Within r²SCAN, SrRbAs (space group P4/nmm, tetragonal) is found to have a lattice mismatch strain on Si(001) (best symmetry-preserving match) of 0.2 %, a minimum coincidence cell area A_min on Si(001) (misfit ≤ 2%) of 30 Å² and an epitaxial strain on Si(001) (best simple match) of 0.2 %.